Simulation summary

crystal; case; theory; remark; indium-115 quadrupolar coupling C_Q [MHz]
amorphous InGaZnO4 of low density (5.24 g/cm³); "In atom (bonded to 6 O; 3.47 Å from the defect) at an O vacancy holding one H (charge +1; as H on metal; the missing O was bonded to 1 In, 1 Ga and 1 Zn; nearest metals Ga at 1.6 Å, Zn at 2.1 Å, In at 2.5 Å, Zn at 3.0 Å and In at 3.6 Å)"; LAK on r2SCAN geometries; "such values missed their lab check, which had only other elements; a learned potential made the glass"; 191